First-principles data

a free-standing (001) film of 4 cation layers cut from polar orthorhombic (Pca21) HfO2 (polar axis c, with 1 × (F⁻ added on the positive face and O replaced by F on the negative face) per 26 Å² cell) was studied in r2SCAN+rVV10 (remark: not checked against measurements), where its average Bader charge on the cations of cation plane 1, counting from the surface with positive polarization charge equals 2.63 e, its average Bader charge on the cations of cation plane 2, counting from the surface with positive polarization charge equals 2.66 e, its average Bader charge on the cations of cation plane 3, counting from the surface with positive polarization charge equals 2.66 e and its average Bader charge on the cations of cation plane 4, counting from the surface with positive polarization charge equals 2.64 e.
a freestanding Hf0.5Zr0.5O2 membrane with (112) faces and 8 cation layers, derived from the tetragonal P42/nmc polymorph (hkl relative to a 3.6 Å × 3.6 Å × 5.2 Å cell, alternating Hf and Zr cation planes, each surface covered with 3 NH3 per 37 Å² cell) was studied in r2SCAN+rVV10 (remark: not checked against measurements; it may have no barrier to the lower form; only metastable), where its layer-averaged cation Bader charge (cation layer 1 from the surface, mean of top and bottom) equals 2.62 e, its layer-averaged cation Bader charge (cation layer 2 from the surface, mean of top and bottom) equals 2.68 e, its layer-averaged cation Bader charge (cation layer 3 from the surface, mean of top and bottom) equals 2.68 e and its layer-averaged cation Bader charge (cation layer 4 from the surface, mean of top and bottom) equals 2.68 e.
a free-standing (001) film of 3 cation layers cut from polar orthorhombic (Pca21) ZrO2 (polar axis c, 1×2 cell, with 1 × (O²⁻ added on the positive face and O²⁻ taken off on the negative face) per 53 Å² cell) was studied in r2SCAN+rVV10 (remark: not checked against measurements; it may have no barrier to the lower form; only metastable), where its average Bader charge on the cations of cation plane 1, counting from the surface with positive polarization charge equals 2.58 e, its average Bader charge on the cations of cation plane 2, counting from the surface with positive polarization charge equals 2.66 e and its average Bader charge on the cations of cation plane 3, counting from the surface with positive polarization charge equals 2.59 e.